compound & case & method & remark & result \\
\hline
gas-phase reaction Al(iPr)3 + HF → Al(iPr)2F + C3H8 & - & transition-state theory on CCSD(T)//PBE0-D3(BJ) & not checked against measurements; the reactants first form a complex; the barrier from the reactants' complex may be much higher & log10 of the reaction frequency per molecule (s⁻¹) in 100 Pa of co-reactant at 200 °C 4.2; log10 of the reaction frequency per molecule (s⁻¹) in 100 Pa of co-reactant at 300 °C 3.9; log10 of the reaction frequency per molecule (s⁻¹) in 100 Pa of co-reactant at 400 °C 3.6 \\
gas-phase reaction ZrCp(NMe2)3 + H2O → Zr(NMe2)3(OH) + CpH & - & transition-state theory on ωB97M-V//PBE0-D3(BJ) & not checked against measurements; the barrier from the reactants' complex may be much higher & log10 of the reaction frequency per molecule (s⁻¹) in 100 Pa of co-reactant at 200 °C -6.6; log10 of the reaction frequency per molecule (s⁻¹) in 100 Pa of co-reactant at 300 °C -5.0; log10 of the reaction frequency per molecule (s⁻¹) in 100 Pa of co-reactant at 400 °C -3.9 \\
gas-phase reaction Si(OiPr)4 + NH3 → Si(NH2)(OiPr)3 + iPrOH & - & transition-state theory on r2SCAN-D4//PBE0-D3(BJ) & not checked against measurements; the barrier from the reactants' complex may be much higher & log10 of the reaction frequency per molecule (s⁻¹) in 100 Pa of co-reactant at 200 °C -11.1; log10 of the reaction frequency per molecule (s⁻¹) in 100 Pa of co-reactant at 300 °C -8.8; log10 of the reaction frequency per molecule (s⁻¹) in 100 Pa of co-reactant at 400 °C -7.2 \\
the gas-phase reaction Zr(MeCp)2Me(OMe) + HF → Zr(MeCp)2MeF + MeOH & - & transition-state theory on ωB97M-V//PBE0-D3(BJ) & not checked against measurements; the reactants first form a complex; the barrier from the reactants' complex may be much higher & log10 of the reaction frequency per molecule (s⁻¹) in 100 Pa of co-reactant at 200 °C 5.3; log10 of the reaction frequency per molecule (s⁻¹) in 100 Pa of co-reactant at 300 °C 4.7; log10 of the reaction frequency per molecule (s⁻¹) in 100 Pa of co-reactant at 400 °C 4.3 \\
gas-phase reaction SbEt3 + H2O → SbEt2(OH) + C2H6 & - & transition-state theory on ωB97M-V//PBE0-D3(BJ) & not checked against measurements; the barrier from the reactants' complex may be much higher & log10 of the reaction frequency per molecule (s⁻¹) in 100 Pa of co-reactant at 200 °C -17.9; log10 of the reaction frequency per molecule (s⁻¹) in 100 Pa of co-reactant at 300 °C -14.3; log10 of the reaction frequency per molecule (s⁻¹) in 100 Pa of co-reactant at 400 °C -11.7 \\
gas-phase reaction InMe2Cl + H2O → InMeCl(OH) + CH4 & - & transition-state theory on PBE0-D3(BJ) & not checked against measurements; the barrier from the reactants' complex may be much higher & log10 of the reaction frequency per molecule (s⁻¹) in 100 Pa of co-reactant at 200 °C -3.0; log10 of the reaction frequency per molecule (s⁻¹) in 100 Pa of co-reactant at 300 °C -2.0; log10 of the reaction frequency per molecule (s⁻¹) in 100 Pa of co-reactant at 400 °C -1.2 \\
gas-phase reaction WO2F2 + NH3 → WO2F(NH2) + HF & - & transition-state theory on PBE0-D3(BJ) & not checked against measurements; the saddle lies below the separated products; the barrier from the reactants' complex may be much higher & log10 of the reaction frequency per molecule (s⁻¹) in 100 Pa of co-reactant at 200 °C -0.6; log10 of the reaction frequency per molecule (s⁻¹) in 100 Pa of co-reactant at 300 °C 0.0; log10 of the reaction frequency per molecule (s⁻¹) in 100 Pa of co-reactant at 400 °C 0.4 \\
the gas-phase reaction Hf(NEtMe)4 + NH3 → Hf(NH2)(NEtMe)3 + HNEtMe & - & transition-state theory on r2SCAN-D4//PBE0-D3(BJ) & not checked against measurements; the barrier from the reactants' complex may be much higher & log10 of the reaction frequency per molecule (s⁻¹) in 100 Pa of co-reactant at 200 °C 1.2; log10 of the reaction frequency per molecule (s⁻¹) in 100 Pa of co-reactant at 300 °C 1.3; log10 of the reaction frequency per molecule (s⁻¹) in 100 Pa of co-reactant at 400 °C 1.5 \\
gas-phase reaction B(OEt)3 + H2O → B(OH)(OEt)2 + EtOH & - & transition-state theory on PBE0-D3(BJ) & not checked against measurements; the barrier from the reactants' complex may be much higher & log10 of the reaction frequency per molecule (s⁻¹) in 100 Pa of co-reactant at 200 °C -7.4; log10 of the reaction frequency per molecule (s⁻¹) in 100 Pa of co-reactant at 300 °C -5.7; log10 of the reaction frequency per molecule (s⁻¹) in 100 Pa of co-reactant at 400 °C -4.5 \\
gas-phase reaction ZnEt2 + H2O → ZnEt(OH) + C2H6 & - & transition-state theory on PBE0-D3(BJ) & not checked against measurements; the barrier from the reactants' complex may be much higher & log10 of the reaction frequency per molecule (s⁻¹) in 100 Pa of co-reactant at 200 °C -4.9; log10 of the reaction frequency per molecule (s⁻¹) in 100 Pa of co-reactant at 300 °C -3.6; log10 of the reaction frequency per molecule (s⁻¹) in 100 Pa of co-reactant at 400 °C -2.6 \\
the gas-phase reaction Si2Cl6 + NH3 → SiCl3(NH2) + SiHCl3 & - & transition-state theory on PBE0-D3(BJ) & not checked against measurements; the barrier from the reactants' complex may be much higher & log10 of the reaction frequency per molecule (s⁻¹) in 100 Pa of co-reactant at 200 °C -10.3; log10 of the reaction frequency per molecule (s⁻¹) in 100 Pa of co-reactant at 300 °C -7.9; log10 of the reaction frequency per molecule (s⁻¹) in 100 Pa of co-reactant at 400 °C -6.3 \\
gas-phase reaction TiBr4 + NH3 → TiBr3(NH2) + HBr & - & transition-state theory on r2SCAN-D4//PBE0-D3(BJ) & not checked against measurements; the saddle lies below the separated products; the barrier from the reactants' complex may be much higher & log10 of the reaction frequency per molecule (s⁻¹) in 100 Pa of co-reactant at 200 °C -4.1; log10 of the reaction frequency per molecule (s⁻¹) in 100 Pa of co-reactant at 300 °C -2.8; log10 of the reaction frequency per molecule (s⁻¹) in 100 Pa of co-reactant at 400 °C -1.9 \\
gas-phase reaction MoF6 + H2 → MoHF5 + HF & - & transition-state theory on ωB97M-V//PBE0-D3(BJ) & not checked against measurements & log10 of the reaction frequency per molecule (s⁻¹) in 100 Pa of co-reactant at 200 °C -14.1; log10 of the reaction frequency per molecule (s⁻¹) in 100 Pa of co-reactant at 300 °C -10.8; log10 of the reaction frequency per molecule (s⁻¹) in 100 Pa of co-reactant at 400 °C -8.5 \\
gas-phase reaction Sn(OtBu)4 + H2O → Sn(OH)(OtBu)3 + tBuOH & - & transition-state theory on PBE0-D3(BJ) & not checked against measurements; the saddle lies below the separated products; the barrier from the reactants' complex may be much higher & log10 of the reaction frequency per molecule (s⁻¹) in 100 Pa of co-reactant at 200 °C 1.3; log10 of the reaction frequency per molecule (s⁻¹) in 100 Pa of co-reactant at 300 °C 1.5; log10 of the reaction frequency per molecule (s⁻¹) in 100 Pa of co-reactant at 400 °C 1.6 \\
gas-phase reaction AlMe3 + HF → AlMe2F + CH4 & - & transition-state theory on r2SCAN-D4//PBE0-D3(BJ) & not checked against measurements; the reactants first form a complex; the barrier from the reactants' complex may be much higher; at the collision or kT/h limit & log10 of the reaction frequency per molecule (s⁻¹) in 100 Pa of co-reactant at 200 °C 7.0 \\
gas-phase reaction Ir(thd)(cod) + H2 → IrH(cod) + Hthd & cod: 1,5-cyclooctadiene, thd: 2,2,6,6-tetramethyl-3,5-heptanedionato & transition-state theory on ωB97M(2)//ωB97M-V & not checked against measurements; the saddle lies below the separated products; oxidative addition wasn't searched & log10 of the reaction frequency per molecule (s⁻¹) in 100 Pa of co-reactant at 200 °C -11.5; log10 of the reaction frequency per molecule (s⁻¹) in 100 Pa of co-reactant at 300 °C -7.5; log10 of the reaction frequency per molecule (s⁻¹) in 100 Pa of co-reactant at 400 °C -5.0 \\